DFT results

zinc metaphosphate (Cc, No. 9), +2% isotropic strain within the (001) plane | PET-OMAD-S+D3(BJ) (machine-learned potential) | strain energy per atom: 2.722 meV per atom | mean in-plane stress (negative in compression): 1.672 GPa
WFe2B3 (C2/m, No. 12) | LDA (remark: doubtful: it includes the strain energy of another functional's geometry) | energy relative to the Amm2 ordering: 15.06 meV per atom
Sn4GePb7 (Cm, No. 8) | SevenNet-0 (machine-learned potential) (remark: without LO-TO splitting) | highest optical phonon frequency at Γ: 156 cm^-1
Al2TeSe (R3m) | optB86b-vdW | formation enthalpy: -0.52 eV/atom
ordered CoGe0.5Si0.5 (P21, No. 4) | PBE | V/N: 11.7 Å3/atom
CdMnTe2 (P4/mmm, No. 123) | r2SCAN (remark: not the ground state; doubtful: it includes the strain energy of another functional's geometry) | formation enthalpy: -0.42 eV/atom
ordered Sn0.5Ge0.5Se, isolated sheet | LDA (remark: without LO-TO splitting) | highest optical phonon frequency at Γ: 224 cm^-1
Ga8P7As (F-43m) | SevenNet-l3i5 (machine-learned potential) | V/N: 21.1 Å3/atom
YScGaN3 (P3m1, No. 156) | PBEsol | lowest Γ-point phonon frequency excluding acoustic modes (imaginary reported as negative): 93.45 cm^-1 | one-third of the trace of the high-frequency dielectric tensor: 9.777 | isotropically averaged refractive index n(λ → ∞): 3.127
GeGa2Sb2Se7 (P3m1) | r2SCAN+rVV10 | formation enthalpy: -0.35 eV/atom
t-zirconia, under uniaxial strain of +2% in the [110] direction, other dimensions fixed | PBEsol | strain energy per atom: 5.910 meV per atom | σ_uniaxial (tensile > 0): 8.940 GPa
Ga6AlP4As3 (R3m, No. 160) | PBEsol | average electron effective mass: 0.10 mₑ